Computed values

Q: What does PET-OMat-S (machine-learned potential) give for Pd$_7$Cu (Fm$\bar{3}$m) (remark: without LO-TO splitting)?
A: The highest phonon wavenumber at q = 0 (without LO–TO splitting) is 230 cm⁻¹.

Q: What does DFT-PBEsol give for FePdP (P4/nmm)?
A: The net magnetization is 0.00 μB per atom.

Task: estimate the DFT (r2SCAN) result for Ca$_2$Zn$_2$SeTe$_3$ (Cm).
Answer: theoretical density 4.668 g/cm³, nearest-neighbor distance averaged over all atoms 2.636 Å, unit-cell parameter a 15.65 Å, length of lattice vector b 4.289 Å, c lattice constant 7.232 Å and lattice angle β of the conventional cell 99.66 deg

Task: estimate the DFT (r2SCAN) result for zinc-blende SiGe (biaxial ε$_∥$ = +3.6%, (111) plane).
Answer: elastic strain energy 32.58 meV/atom and average in-plane stress (σ$_{xx}$ + σ$_{yy}$)/2 (tensile > 0) 6.455 GPa

Q: What does DFT (r2SCAN) give for In$_2$SbTe (P4/mmm)?
A: The ρ(300 K) is 21.5 μΩ·cm.

Task: estimate the HISS result for CuRh$_2$Zn (I$\bar{4}$m2) (in the unit cell of IrRh$_2$Zn).
Answer: calculated band gap 0.00 eV

Q: What does PET-MAD-S 1.6 (machine-learned potential) give for Ga$_{2}$Cu$_{2}$ZrLu (P$\bar{6}$m2, #187) (remark: without LO-TO splitting)?
A: The highest phonon wavenumber at q = 0 (without LO–TO splitting) is 226 cm⁻¹.

Task: estimate the hybrid DFT (HSE06) result for InGa$_2$Al$_2$As$_5$ (I$\bar{4}$m2).
Answer: formation energy per atom -0.49 eV atom⁻¹